trigonal PtSi5C5Sn [No. 156], uniaxial strain ∥ [1-100]: +0.8% by DFT (PBEsol) => average Poisson strain -0.163 %